DFT-r2SCAN predicts that CaO₂Zn (Pnma) has an averaged Ca self-IFC of 138 N/m, an averaged Zn self-IFC of 167 N/m and an averaged O self-IFC of 154 N/m.
DFT-r2SCAN gives Ca₂Ge₃O₈ (C2/m) a dω/dP of the highest-frequency phonon of 4.8 cm-1/GPa, a Grüneisen parameter of the highest-frequency mode of 0.99, a γ_min for phonon modes with ω ≥ 50 cm-1 of 0.49 and a B of 147 GPa.